First-principles data

the reaction SiIN(CH3)2* → SiN(CH3)2* + I* on Si-terminated HfSi(210) (axes b < c < a) was studied in rev-vdW-DF2 (remark: this method missed its lab check; no saddle was found on the path), where its energy of the proposed path's top above the adsorbed reactant equals 0.16 eV.

Within r²SCAN+rVV10, a wurtzite AlN(0001) thin-film capacitor with its top and bottom Ir(110) electrodes shorted together (monodomain ferroelectric 8 cation layers thick, fcc Ir constrained to its in-plane lattice, abrupt interfaces) (remark: not checked against measurements) is found to have an out-of-plane electric field in the film (negative if it opposes the polarization) of -3.1 MV/cm.

Within B2GP-PLYP-D3(BJ)//ωB97X-D3(BJ), the gas-phase dissociative electron attachment e⁻ + HNEtMe → NEtMe + H⁻ (parent molecule: ethylmethylamine) (remark: not checked against measurements) is found to have a thermochemical threshold energy at 0 K of 3.34 eV.

Within rev-vdW-DF2, CH2CHC adsorbed on the Ru(0001) surface is found to have a shortest bond from adsorbate C to surface Ru of 2.00 Å, a longest C-C bond length within the adsorbate of 1.45 Å and a longest C-H bond length within the adsorbate of 1.14 Å.

Within CCSD(T)//ωB97X-D3(BJ), the gas-phase dissociative ionization e⁻ + POCl3 → PCl3⁺ + O + 2 e⁻ (remark: not checked against measurements) is found to have a thermochemical threshold energy at 0 K of 15.04 eV.

An F atom (in F4HW; bonded to W; accepting an H bond from O; one of 4 alike) of the adsorbed product of the step O-WF5* + Si2H6 → O-WHF4* + SiH2(SiH3)F (earlier: WF6 binds at O-H and loses F as HF) on α-cristobalite SiO2(101) surface with 4.9 single silanol groups per nm² (adsorbed at an areal density of 0.61/nm²) was studied in r²SCAN ΔSCF on r²SCAN+rVV10 geometries (remark: not checked against measurements; the product may have lower forms), where its initial-state part of the F 1s shift (relative to F bonded to W in gaseous WF6) equals -1.51 eV.

Mg on Hf's site in monoclinic HfO2 (space group P21/c) (charge -2, no free-carrier scattering, 1e20 defects/cm³, axes a < b < c) was studied in PBEsol (partly with r²SCAN force constants) + T-matrix and Boltzmann transport (remark: the same calculation in r2SCAN missed its lab check on dopants that give free carriers; the defect's scattering is probably a little low; the host's anharmonic force constants fit less well than usual), where its lattice thermal conductivity at 300 K (along a) equals 10.8 W/(m K), its lattice thermal conductivity at 300 K (along b) equals 12.4 W/(m K) and its lattice thermal conductivity at 300 K (perpendicular to a and b) equals 9.50 W/(m K).

Within CCSD(T)//ωB97X-D3(BJ), the removal of one oxygen atom from an isolated NbO2F molecule to leave NbOF (remark: not checked against measurements; some of this molecule's thresholds have a large triples correction) is found to have a bond dissociation energy at 0 K of 6.91 eV.

Within PBEsol on r²SCAN geometries, an extra calcium atom in amorphous SiOₓ where x = 1.5 (average of the lowest-energy sites of the cells) (remark: not checked against measurements; the glass is a bond-switching model; charge or spin leaves the guest in some cells) is found to have a transition level above valence band (+1/0) of 1.46 eV.

Within transition-state theory on HSE06-D3(BJ)//r²SCAN+rVV10 with a ωB97M-V cluster correction, the reaction SiH3CH3(g) → SiH3* + CH3* (dissociative adsorption) at two bonded surface atoms (bare Si and bare Si) on hydrogen-passivated silicon (110) surface outside the reaction site (A = 1.25 nm² per surface cell) (remark: r2SCAN+rVV10 missed its lab check on barriers) is found to have a log10 of the rate constant of crossing the barrier in s⁻¹ (from the adsorbed state, 800 °C) of 5.8 and a log10 of the rate constant of crossing the barrier in s⁻¹ (from the adsorbed state, 1000 °C) of 6.8.

Within PBEsol + Boltzmann transport with a constant mean free path, La5Ni6In11 (space group Cmmm) (r2SCAN structure, axes c < a < b) (remark: the same calculation in r2SCAN missed its lab check; so anisotropic that a polycrystal's value can lie far from the mean) is found to have an ordinary weak-field Hall coefficient at 295 K (negative if electron-like) (field along a) of -0.383 ×10⁻¹⁰ m³/C, an ordinary weak-field Hall coefficient at 295 K (negative if electron-like) (field along b) of 8.23 ×10⁻¹⁰ m³/C, an ordinary weak-field Hall coefficient at 295 K (negative if electron-like) (field along c) of -4.32 ×10⁻¹⁰ m³/C and an ordinary weak-field Hall coefficient at 295 K (negative if electron-like) (averaged over directions) of 1.17 ×10⁻¹⁰ m³/C.

Within PBEsol on r²SCAN geometries, a single Mo impurity atom in H-free SiOC glass with 9% C (charge state +2, EF at midgap, averaged over the lowest-energy site of each cell) (remark: not checked against measurements; the glass is a bond-switching model) is found to have a solution energy (against bulk Mo) of 5.90 eV and a solution energy (against a free Mo atom) of -1.21 eV.

Within ωB97M-V/SMD//B3LYP-D4 with no outer waters, the aqueous [PbF(OH)(H2O)2] complex (seesaw-shaped, spin multiplicity 1) is found to have a HOMO energy of -9.608 eV, a LUMO energy (may be a diffuse state) of 0.800 eV, a continuum solvation energy of -166.4 kJ/mol and a dipole moment of 10.86 D.

Within optB88-vdW//rev-vdW-DF2, Mo((CH3)3CNH)(NH) adsorbed on Mo/N-terminated β-Mo2N(001) (remark: the same calculation in rev-vdW-DF2 missed its lab check) is found to have a formation energy (against Mo(s), CH4(g), NH3(g) and H2(g)) of 1.11 eV.

Within RPBE on rescaled PBEsol geometries, the (5 -1 1) surface of RuAl (space group Pm-3m) (unreconstructed, vicinal to Al-ended (100), second lowest-energy edge termination in PBEsol at midway chemical potentials, whose least coordinated atom is Al with 4 neighbours, with 1 more Al atom per period than the crystal and its terraces would have) (remark: not checked against measurements) is found to have a surface energy (chemical potentials midway between the pure elements' limits) of 1.69 J/m2.

Within HSE06 ΔSCF, an N atom (bonded to 4 Ga at 1.94 to 1.96 Å; 6.2 Å into the GaN from the interface) in a stack of GaN(1-100)–SiO2 interface structure (remark: atoms' shifts narrowly missed their lab check; one small model of the interface) is found to have a core-level N 1s binding-energy shift (relative to the mean line inside the GaN) of 0.00 eV.

Within r2SCAN, an In atom (bonded to 6 O; 3.59 Å from the defect) at an O vacancy holding one H (charge -1; as H on metal; the missing O was bonded to 4 In; nearest metals Ga at 1.6 Å, In at 2.2 Å, In at 2.3 Å, In at 2.6 Å and In at 3.7 Å) in amorphous In-Ga-O with In:Ga = 3:1 (remark: such values missed their lab check, which had only other elements; a learned potential made the glass; it may ionize in a larger cell; metals trap two of the electrons, and in HSE06 such forms are almost never as stable as charge +1) is found to have a quadrupole coupling C_Q of ¹¹⁵In of 271 MHz and a field-gradient asymmetry η of 0.48.

the gas-phase reaction SnH3I → SnH3 + I was studied in CCSD(T)//PBE0-D3(BJ), where its bond dissociation enthalpy at 298 K equals 269.0 kJ/mol.

gas-phase Br⁺ formation via e⁻ + BeBr → Be + Br⁺ + 2e⁻ was studied in B2GP-PLYP-D3(BJ)//ωB97X-D3(BJ) (remark: not checked against measurements), where its thermochemical threshold energy at 0 K equals 14.92 eV.

A surface O atom (bonded to 2 Al, and to Si of the adsorbate; 0.2 Å above the adsorbate-free surface's top heavy atom) beside intact adsorbed SiH2I2 on pristine (0001) facet of α-phase Al2O3 (adsorbed at an areal density of 0.73/nm²) was studied in r²SCAN ΔSCF on r²SCAN+rVV10 geometries (remark: its lab check passed, but had no case like this; at best metastable, as a reacted form is lower), where its core-level O 1s binding energy (from the vacuum level of the adsorbate-free surface, calibrated to one measured line) equals 537.28 eV, its core-level O 1s binding-energy shift (relative to the substrate's own line) equals 1.95 eV, its initial-state part of the O 1s shift (relative to the substrate's own line) equals 1.97 eV and its final-state (screening) part of the O 1s shift (relative to the substrate's own line) equals -0.02 eV.

Within RPBE//rev-vdW-DF2, the reaction Ti(C2H4)I3* → TiI3* + C2H4* on Al-terminated γ-TiAl(110) (remark: may include the slab's own magnetism; the top lies below the separated reactants or products) is found to have an activation barrier from the adsorbed reactant of 0.37 eV.

An O atom (bonded to 1 In and 3 Zn; 3.28 Å from the defect) at an O vacancy (charge 0; the missing O was bonded to 1 Ga and 3 Zn; nearest metals Zn at 1.4 Å, Zn at 1.6 Å, Zn at 2.0 Å, Ga at 2.5 Å and Zn at 2.9 Å) in a-In–Ga–Zn–O with cation ratio In:Ga:Zn = 1:3:6 was studied in r2SCAN (remark: not checked against measurements; a learned potential made the glass; with the core hole its sign may differ), where its initial-state O 1s binding-energy shift (relative to its element's mean in the defect-free film) equals -0.21 eV and its initial-state O 1s binding-energy shift (relative to the same atom without the defect) equals -0.41 eV.

Within DLPNO-CCSD(T)/CBS//B3LYP-D4 plus ωB97M-V/SMD solvation, the aqueous cleavage of the Si-Si bond of SiH2(OH)-SiH2CH3 (a cluster model of carbon-doped silicon) by HF (1 M etchant, 3 more waters treated explicitly, associative channel) (remark: this method missed its lab check) is found to have a Gibbs energy barrier at 25 °C (largest rise from the reactants or any minimum reached first) of 114.9 kJ/mol and a log10 of the Eyring rate per bond in s⁻¹ (25 °C, 1 mol/L of etchant) of -7.3.

Within r²SCAN+rVV10, Sr-deficient SrHfO3 perovskite (1 Sr vacancy and 2 H on interstitial sites per 8 f.u.) (most stable of the arrangements considered, mechanically free, symmetry Pm) (remark: not checked against measurements) is found to have a share of O in the valence band edge of 0.96, a share of Hf in the conduction band edge of 0.81, a share of Sr in the conduction band edge of 0.13 and a share of O in the conduction band edge of 0.06.

Within PBEsol + Boltzmann transport with a constant mean free path, A15 Nb3Sb (r2SCAN-relaxed structure) (remark: not checked against measurements) is found to have a transverse orbital magnetoresistance Δρ/ρ (averaged over three axes, with field times mean free path at 100 T nm) of 4.9 %, a transverse orbital magnetoresistance Δρ/ρ (averaged over three axes, with field times mean free path at 1000 T nm) of 96 %, a longitudinal orbital magnetoresistance Δρ/ρ (averaged over three axes, with field times mean free path at 100 T nm) of 1.3 % and a longitudinal orbital magnetoresistance Δρ/ρ (averaged over three axes, with field times mean free path at 1000 T nm) of 13 %.

Ti-doped antipolar orthorhombic Pbca Hf0.5Zr0.5O2 with 6.25% of the cation sites occupied by Ti (stress-free, Hf15Zr15Ti2O64 SQS supercell, one configuration) was studied in r²SCAN+rVV10 (remark: not checked against measurements), where its energy relative to the polar Pca21 phase equals -13.9 meV per formula unit.

the gas-phase fragmentation [GeCl3(OAc)]⁺ → [GeCl3]⁺ + OAc was studied in ωB97M-V//ωB97X-D3(BJ) (remark: not checked against measurements), where its dissociation energy at 0 K equals 2.20 eV.

the protolytic elimination of CH3CHCH2 from Rh(CH2CHCH2)(CO)2 + HCl to form RhCl(CO)2 in the gas phase was studied in transition-state theory with Eckart tunneling on CCSD(T)//ωB97X-D3(BJ) (remark: the same calculation in ωB97M-V missed its lab check on rates; a lower saddle may exist; its basis overbinds saddles with such heavy atoms, so the barrier is probably too low), where its log10 of the rate constant in cm³ molecule⁻¹ s⁻¹ (100 °C, high-pressure limit) equals -23.3, its log10 of the rate constant in cm³ molecule⁻¹ s⁻¹ (200 °C, high-pressure limit) equals -21.3, its log10 of the rate constant in cm³ molecule⁻¹ s⁻¹ (300 °C, high-pressure limit) equals -19.9 and its log10 of the rate constant in cm³ molecule⁻¹ s⁻¹ (400 °C, high-pressure limit) equals -18.9.

Cu on Y's site in cubic Y2O3 (space group Ia-3) (in its lowest form at each charge) was studied in HSE06 (remark: the supercell may bias an open shell's anisotropy; not checked against measurements), where its lowest principal value of the elastic dipole (positive if it expands the crystal) (charge 0) equals -12.8 eV, its middle principal value of the elastic dipole (positive if it expands the crystal) (charge 0) equals -12.8 eV and its highest principal value of the elastic dipole (positive if it expands the crystal) (charge 0) equals -8.9 eV.

the gas-phase dissociative ionization e⁻ + TaCl2(NMe2) → TaCl2⁺ + NMe2 + 2 e⁻ was studied in r²SCAN-D4//ωB97X-D3(BJ) (remark: not checked against measurements; a ground state's spin is unsure), where its thermochemical threshold energy at 0 K equals 11.61 eV.

Within r²SCAN+rVV10, the reaction Mo(NtBu)2(NMe2)2 → Mo(NtBu)2(NMe2)* + NMe2* (Mo(NtBu)2(NMe2)2 = bis(tert-butylimido)bis(dimethylamido)molybdenum) at a full inhibitor layer of trimethoxy(propyl)silane (bound by Si(nPr)(OMe)3 → SiC5H13O2* + CH2O* + ½ H2; 2.0 per nm²), less one molecule per cell, on bare (110) face of tungsten (A = 1.48 nm² per cell) (remark: not checked against measurements; a higher saddle may lie on the way; an unconfirmed saddle; the reference layer relaxed to a lower form) is found to have a transition-state energy (relative to the separated reactants) of -1.49 eV, an activation barrier (from the adsorbed state) of 0.46 eV and a shift of the transition-state energy by the inhibitor (inhibited less uninhibited surface, each at its best site) of 3.95 eV.

S on Sb's site in zinc-blende GaSb (space group F-43m) was studied in HSE06 (remark: an unsure finite-size correction; not converged with the cell's size; spin-orbit coupling matters here, and is left out; this method missed its lab check), where its transition level above valence band (+1/0) equals 0.81 eV and its transition level below conduction band (+1/0) equals 0.07 eV. Experiment gives GaSb (F-43m) a defect level below the conduction band of 75 meV, or 0.075 eV (for S, donor, below the zone-centre conduction edge; state associated with X minima, hydrostatic pressure electrical measurements).